Computed values

formula; space group; functional; result
La2Ni3PdGa4; P-4m2; r²SCAN; "Im ε_inter at ħω = 0.5 eV 93; Im ε_inter at ħω = 0.75 eV 55; Im ε_inter at ħω = 1 eV 35; Im ε_inter at ħω = 1.25 eV 22; Im ε_inter at ħω = 1.5 eV 17; Im ε_inter at ħω = 2 eV 16"
La2MnCuAs2O2; P-4m2; r²SCAN; "Im ε_inter at ħω = 0.5 eV 7.0; Im ε_inter at ħω = 0.75 eV 7.5; Im ε_inter at ħω = 1 eV 0.90; Im ε_inter at ħω = 1.25 eV 0.33; Im ε_inter at ħω = 1.5 eV 0.39; Im ε_inter at ħω = 2 eV 2.3"
La2Pt2Ag; P4/mbm; r²SCAN; "Im ε_inter at ħω = 3 eV 13; Im ε_inter at ħω = 5 eV 8.3"
Nb10Mo; C2/m; r²SCAN; "Im ε_inter at ħω = 3 eV 19; Im ε_inter at ħω = 5 eV 20"